Ca4IrBi (space group C2/c)
functional: r²SCAN
spin polarisation at Fermi level: 11 %

BaLa2Ru (space group R3m)
functional: r²SCAN
spin polarisation at Fermi level: -1 %